Computed values

r2SCAN+rVV10 predicts that Ni2SnI6 (R3m) has a shear modulus of 10 GPa and a Young's modulus of 25 GPa.
r²SCAN gives Ca2Sn3GeP4 (C2/m) a shear modulus of 36 GPa and a Young's modulus of 87 GPa.
r2SCAN+rVV10 predicts that Tl4ScIn3S8 (Cc) has a shear modulus of 7 GPa and a Young's modulus of 19 GPa.
r²SCAN gives Li3NbO4 (Pmn21) a shear modulus of 31 GPa and a Young's modulus of 79 GPa.
r2SCAN+rVV10 predicts that Pd2Te3 (R-3m) has a shear modulus of 28 GPa and a Young's modulus of 74 GPa.
r2SCAN+rVV10 gives VF5 (P1) a shear modulus of 2 GPa and a Young's modulus of 5 GPa.
r2SCAN+rVV10 predicts that (CH4)(S8) (P4/n) has a shear modulus of 6 GPa and a Young's modulus of 15 GPa.
r²SCAN gives In17Mo2TcSbO36 (P1) a shear modulus of 64 GPa and a Young's modulus of 169 GPa.
r²SCAN gives ScHf6TiN10 (Cm) a shear modulus of 115 GPa and a Young's modulus of 296 GPa.
r2SCAN+rVV10 predicts that Mg9Zn2As4Te5 (I-4m2) has a shear modulus of 18 GPa and a Young's modulus of 49 GPa.
r²SCAN gives B20 CoSi (P213) a shear modulus of 133 GPa and a Young's modulus of 337 GPa.
r²SCAN predicts that Li4TlBiO6 (C2) has a shear modulus of 40 GPa and a Young's modulus of 105 GPa.